Calculated properties

| Compound | Space group | Theory | Result |
|---|---|---|---|
| AlGa3NAs3 | Pm | PBEsol | near-Fermi-level density of states (DOS, window half-width ≈ 0.2 eV) 0.040 states/eV per atom |
| Hf2Ti2O | P4/mmm | HSE06 | minimum optical phonon frequency ω_min at the Γ point (imaginary modes negative) 124.8 cm^-1 |